Within PET-OMAD-S (machine-learned potential), Rh1 Ru1 Zr4 (space group No. 123) is found to have a second-order elastic constant C44 of 59.70 GPa, a polycrystalline Poisson's ratio ν (Hill average) of 0.310, a longitudinal wave velocity of the polycrystalline aggregate of 4.946 km s⁻¹, a polycrystalline shear wave velocity of 2.597 km s⁻¹ and a Debye temperature (elastic) of 327.0 K.
SrScAs (space group I4/mmm) was studied in MACE-MPA-0 (machine-learned potential), where its second-order elastic constant C44 equals 27.33 GPa, its polycrystalline Poisson's ratio ν (Hill average) equals 0.196, its longitudinal wave velocity of the polycrystalline aggregate equals 3.866 km s⁻¹, its polycrystalline shear wave velocity equals 2.377 km s⁻¹ and its Debye temperature (elastic) equals 261.7 K.